First-principles data

According to r²SCAN, the recoil ejection of F from the surface of silicon (100)-(2×1) with coadsorbed OH and H (one of each per dimer, non-alternating along the row) after replacement of OH with fluorine to a coverage of 0.8 × 10¹⁴ atoms/cm² (outward normal impulse on the fluorine atom, bound to 1 surface silicon atom and recessed 0.59 Å from the highest atom, 1.18 nm² simulation cell at 0 K) has a F–Si distance (bond to the surface, before recoil) of 1.63 angstrom and a q_Bader of the kicked F (before the kick) of -0.87 e.
At the r²SCAN level, the recoil ejection of F from the surface of Si0.5Ge0.5(100)-(2×1), with one H on each dimer atom, then modified (H replaced by F: 0.8 per nm²) (outward normal impulse on the fluorine atom, bound to 1 surface silicon atom and recessed 0.06 Å from the highest atom, 1.22 nm² simulation cell at 0 K) shows a F–Si distance (bond to the surface, before recoil) of 1.62 angstrom and a q_Bader of the kicked F (before the kick) of -0.86 e.